DFT results

elementary step CH2N* → CH2* + N* at the Co/Si-terminated (110) surface of CoSi2 by rev-vdW-DF2 => d(C–N) at the transition state for the bond being cleaved 2.16 Å, abs(ν_imag) at the TS, rigid slab 320 cm^-1, Q_ads^TS (Bader, net) -2.06 e, ZPE correction to the forward barrier -0.08 eV
the reaction CH3NC(CH2)NCH2* → CH3NC(CH2)N* + CH2* on Al/Cu-terminated η2-CuAl(001) (axes b < c < a) by rev-vdW-DF2 => d(C–N) at the transition state for the bond being cleaved 2.08 Å, abs(ν_imag) at the TS, rigid slab 454 cm^-1, Q_ads^TS (Bader, net) -2.48 e, ZPE correction to the forward barrier -0.10 eV